optB88-vdW//rev-vdW-DF2 predicts that CH3CH2I* → CH2CH2I* + H* on Mo(110) precovered with 10.7 O/nm² (lateral cell area: 1.12 nm²) (remark: not checked against measurements; the layer rearranges into a higher form than its reference, and a lower one may exist; the layer rearranges into a lower form than its reference; the layer has a lower arrangement that the search missed) has a ΔE of reaction with adsorbates at infinite separation of 0.45 eV.
r2SCAN+rVV10 predicts that single Ga atom on freestanding 1H-MoTe2 monolayer with one Te vacancy in the top Te layer (relaxed adsorption configuration, approached from below) (remark: this method missed its lab check) has a height relative to the layer mid-plane (negative below) of -3.74 Å.
r2SCAN+rVV10 predicts that the band of the antisymmetric Si-N stretch of NH bonded to two Si (mixed with the bend of OH bonded to Si; one mode per cell) at the reacting site after the step O-H* + HfCl4 → O-HfCl3* + HCl on (0001) face of beta-Si3N4 carrying 6.0 OH sites and 6.0 NH sites per nm² (A_cell = 1.5 nm²) (remark: not checked against measurements; the product may have lower forms) has an I_IR per cell (E ⊥ surface) of 5.0 km/mol.
r²SCAN gives the vanadium interstitial in TiSi2 (titanium disilicide) (Fddd, orthorhombic) (remark: not checked against measurements) a V defect formation energy (reference: elemental bulk V) of 2.44 eV.
DD-PBE0 on HSE06 geometries predicts that a La–La defect pair (La_Hf–La_Hf) in HfSiO4 (hafnium(IV) silicate) (I41/amd, tetragonal) (charge -1, spin 1/2, about C2h symmetry, nucleus: O with 1 Si at 1.61 Å and 2 La at 2.33 to 2.38 Å, with the most spin, mean of 2 alike) has an a_iso(¹⁷O) of -21.0 MHz, an anisotropic part b of the ¹⁷O hyperfine interaction (A∥ = a_iso + 2b) of -45.0 MHz and an integrated spin magnetization in the atom's Voronoi volume of 0.275 electrons.
optB88-vdW//rev-vdW-DF2 predicts that the reaction Ni(iPr-amd)2(g) + SiH2Cl2(g) → NiSi(s) + 2 CH3CH(CH3)NCHCH3(g) + 2 CH3CN(g) + C2H2(g) + 2 H2(g) + 2 HCl(g) (iPr-amd: N,N'-diisopropylacetamidinate) (remark: this method missed its lab check, putting depositions too far uphill) has an electronic energy of reaction of 5.92 eV, a Δ_rG at 200 °C, p_i = 1 bar for every gas of -0.13 eV, a Δ_rG at 300 °C, p_i = 1 bar for every gas of -1.20 eV and a Δ_rG at 400 °C, p_i = 1 bar for every gas of -2.28 eV.
PBEsol on r2SCAN geometries gives Mg replacing Si (Mg_Si) in ZrSi2 (zirconium disilicide) (Cmcm, orthorhombic) (most stable of the symmetry-inequivalent sites, chemical-potential limits from the pure elements or the onset of spontaneous vacancies, other compounds neglected) (remark: not checked against measurements) a heat of solution of bulk magnesium at the Zr-rich limit of -0.37 eV and a heat of solution of bulk magnesium at the Si-rich limit of 0.77 eV.
DD-PBE0 on r2SCAN geometries predicts that an interstitial Ti atom in fluorinated silicate glass (SiOF) containing 7% F (charge state +2, E_F at midgap, averaged over the lowest-energy site of each cell) (remark: not checked against measurements; the glass is a bond-switching model) has a formation energy with μ_Ti set to the energy of an isolated Ti atom of -4.46 eV.
rev-vdW-DF2 gives CH3CH2O adsorbed on a Ru(0001) slab already carrying 3.1 Me-amd per nm² (1.59 nm² cell, Me-amd: N,N'-dimethylacetamidinate) a smallest bond length between O of the adsorbate and Ru of the surface of 2.14 Å, a C–H bond length in the adsorbate of 1.10 Å, an intramolecular C–C bond length of the adsorbed species of 1.52 Å and a C–O bond length in the adsorbate of 1.43 Å.
rev-vdW-DF2 gives an ordered monolayer of the carboxylic acid C3H6O2 (R-COOH → RCOO* + H*, R = ethyl, H* on a surface anion) on clean GaN(10-10) surface (packing density 2.43 molecules/nm², 2 per supercell) (remark: this kind of calculation missed its lab check) a ML thickness (top atom of uncoated substrate to top atom of film, leaving out H) of 3.7 Å.
r2SCAN+rVV10//rev-vdW-DF2 predicts that Mo(PF3)2(ads) → Mo(PF3)(ads) + PF3(ads) on Mo/Si-terminated t-MoSi2(110) (remark: the same calculation in rev-vdW-DF2 missed its lab check; a ligand is bound by another atom than usual; no saddle was found on the path) has a maximum energy along the proposed reaction path, relative to the adsorbed reactant of 0.15 eV.
PW6B95-D3(BJ)//ωB97X-D3(BJ) predicts that the gas-phase reaction MoCp2 + Si(OH)(NH2)3 → MoH(OSi(NH2)3)Cp2 (second reactant: a molecular model of a silanol on nitride; surface modeled: silicon nitride) (remark: not checked against measurements) has a ΔH_rxn at 298 K of -98.2 kJ mol⁻¹.